Computed values

Crystal  Space group  Method  Minimum first-shell distance around N [Å]  Distance from nitrogen to the furthest atom in its first coordination sphere [Å]
ZnN6  #5  HSE06  1.133  1.221
C2N4O4Te3  C2/c  HSE06+D3  1.226  1.898
Si2H7NS  #9  r2SCAN+rVV10  1.027  1.049
C7H6N2  #4  HSE06+D3  1.025  1.346
Ca2N2S  #15  r2SCAN  1.241  1.241
C4H12Br4CuN2  #15  HSE06+D3  1.031  1.031
Ni4La2Sb2CN  #12  r2SCAN  1.905  1.905
Ga5NPAs3  #8  HSE06  1.972  2.162